Simulation summary

Calculations on the etch step CH3F(g) → CH3 (on 1 Au) + F (on 2 Au) (CH3F breaking its C-F bond) on Au(111) at zero adsorbate coverage (1.16 nm² slab cell) with transition-state theory on RPBE//r2SCAN+rVV10 (remark: not checked against measurements; a structure isn't fully relaxed) yield a log10 of the rate of passing over the activation barrier in s⁻¹ per available site, gas reactant at 1 Torr, 25 °C of -39.8, a log10 of the rate of passing over the activation barrier in s⁻¹ per available site, gas reactant at 1 Torr, 250 °C of -21.1 and a log10 of the rate of passing over the activation barrier in s⁻¹ per available site, gas reactant at 1 Torr, 600 °C of -10.9.